DFT results

r²SCAN gives K₅CsH₄F₂ in C2/m a θD from the mean sound velocity of 268.7 K.
r²SCAN gives a neutral rhodium-on-germanium antisite defect in RhPdCaGe₂ in I4̄m2 (25-atom supercell, referenced to the pure elements) a formation energy E_f of 1.12 eV.
LDA gives a neutral native iron interstitial in Fe₂Ba₂OSe₂F₂ in I4/mmm (36-atom host supercell) a mean density of states in a window of roughly ±0.4 eV centred on EF of 0.536 states/eV per atom, a spin polarization around the Fermi energy of -85.25 %, a cell spin magnetic moment of 34 μ_B and a largest atomic spin magnetic moment of 3.369 μ_B.
r2SCAN+SOC predicts that HfCu2In in Fm-3m (remark: doubtful: it includes the strain energy of another functional's geometry) has a formation energy per atom of -0.21 eV per atom.
HSE06 predicts that CoY₂Si₂ in C2/m has a computed Eg of 0.00 eV.
r2SCANh gives KNaWO2F4 in P4/nmm a computed maximum bandgap in the neighbourhood of the Fermi energy of 3.681 eV and a computed gap between the highest occupied and lowest unoccupied levels of 3.681 eV.
r²SCAN predicts that a (100) slab of Pt₄Fe in I4/m (6.1 Å thick layer) has a magnetization M of 0.91 μB/atom.
AM05 gives a (112̄0) slab of CuYSe₂ in P3m1 (4.0 Å thick layer) a computed Eg (direct) of 2.050 eV.
r2SCAN0 predicts that high-temperature hexagonal Al₂BaO₄ has a computed maximum bandgap in the neighbourhood of the Fermi energy of 6.651 eV and a computed gap between the highest occupied and lowest unoccupied levels of 6.651 eV. Measurements on Al2BaO4 (P63) find a band gap of 5.8 eV (approximate).
r2SCAN+SOC predicts that CuAuLi8 in I41/a has a formation energy per atom of -0.14 eV per atom.
PET-OMat-S+D3(BJ) (machine-learned potential) predicts that Al₂Se₃ in Cmc2₁ has an incompressibility of 37 GPa.
HSE12 gives the (100) surface of PbCd4Te5 in Imm2 (9.2 Å film) an E_vac − E_VBM of 5.47 eV.